First-principles data

ωB97X-D3(BJ) run on gaseous triplet Pt(CH3)F5 (remark: a species has a lower, rearranged form; a species is a high-lying triplet, not what would really form) finished: molecular dipole moment = 4.51 D
scalar-relativistic r2SCAN run on free pair of neutral boron and krypton atoms, lowest electronic state found, positive when Kr carries the partial positive charge finished: dipole moment at a separation of 0.4 Å = -1.05 D, dipole moment at a separation of 0.45 Å = -0.99 D, dipole moment at a separation of 0.5 Å = -0.96 D, dipole moment at a separation of 0.6 Å = -0.78 D, dipole moment at a separation of 0.7 Å = -0.62 D, dipole moment at a separation of 0.8 Å = 3.10 D
ωB97M-V without VV10//ωB97X-D3(BJ) run on gaseous ZrCl3(NEt2), name: trichloro(diethylamido)zirconium finished: molecular dipole moment = 4.11 D
PBE0-D3(BJ) run on gaseous SiF4(CO) finished: dipole moment μ = 0.48 D, E_HOMO = -10.97 eV, computed H-L gap = 10.06 eV, E_ZPE = 48.3 kJ mol⁻¹, S°(298 K) = 385 J/(mol K), harmonic frequency of the mode with the highest IR intensity = 1027 cm-1
ωB97M-V without VV10//ωB97X-D3(BJ) run on gaseous Ga(CH2Ph)Cl2, name: (benzyl)dichlorogallium finished: molecular dipole moment = 2.81 D
ωB97M-V without VV10//ωB97X-D3(BJ) run on gaseous RhOBr2, name: dibromooxorhodium finished: molecular dipole moment = 0.28 D
scalar-relativistic r2SCAN run on free pair of neutral rubidium and molybdenum atoms, lowest electronic state found, positive when Mo carries the partial positive charge finished: dipole moment at a separation of 1.4 Å = -0.07 D, dipole moment at a separation of 1.5 Å = -0.43 D, dipole moment at a separation of 1.6 Å = -0.76 D, dipole moment at a separation of 1.8 Å = -1.92 D, dipole moment at a separation of 2 Å = -5.78 D, dipole moment at a separation of 2.2 Å = -5.79 D
ωB97M-V without VV10//ωB97X-D3(BJ) run on gaseous ReH4, name: rhenium tetrahydride finished: molecular dipole moment = 0.00 D
scalar-relativistic r2SCAN run on free pair of neutral calcium and copper atoms, lowest electronic state found, positive when Cu carries the partial positive charge finished: dipole moment at a separation of 1.8 Å = -0.68 D, dipole moment at a separation of 2 Å = -0.83 D, dipole moment at a separation of 2.2 Å = -1.13 D
PBE0-D3(BJ) run on gaseous ZnEt2(AsH3) finished: dipole moment μ = 0.78 D, E_HOMO = -6.41 eV, computed H-L gap = 5.89 eV, E_ZPE = 397.8 kJ mol⁻¹, S°(298 K) = 484 J/(mol K), harmonic frequency of the mode with the highest IR intensity = 3021 cm-1
PBE0-D3(BJ) run on gaseous Zr(MeCp)(OMe)3 finished: dipole moment μ = 1.44 D, E_HOMO = -6.73 eV, computed H-L gap = 6.50 eV, E_ZPE = 619.4 kJ mol⁻¹, S°(298 K) = 578 J/(mol K), harmonic frequency of the mode with the highest IR intensity = 1207 cm-1
scalar-relativistic r2SCAN run on free pair of neutral argon and titanium atoms, lowest electronic state found, positive when Ti carries the partial positive charge finished: dipole moment at a separation of 3 Å = -1.09 D
scalar-relativistic r2SCAN run on free pair of neutral nickel and molybdenum atoms, lowest electronic state found, positive when Mo carries the partial positive charge finished: dipole moment at a separation of 1.2 Å = 2.77 D, dipole moment at a separation of 1.3 Å = 2.79 D, dipole moment at a separation of 1.4 Å = 2.83 D, dipole moment at a separation of 1.5 Å = 2.66 D, dipole moment at a separation of 1.6 Å = 2.31 D, dipole moment at a separation of 1.8 Å = 1.66 D
ωB97X-D3(BJ) run on gaseous CoH(CH3O)(CO)2(NO) (remark: spin-contaminated; a species has a lower, rearranged form) finished: molecular dipole moment = 1.87 D
ωB97M-V without VV10//ωB97X-D3(BJ) run on gaseous As(OMe)3, name: trimethoxyarsine finished: molecular dipole moment = 1.41 D
ωB97M-V without VV10//ωB97X-D3(BJ) run on gaseous Ru(PhEt)(dmbd), name: (2,3-dimethylbutadiene)(ethylbenzene)ruthenium finished: molecular dipole moment = 2.43 D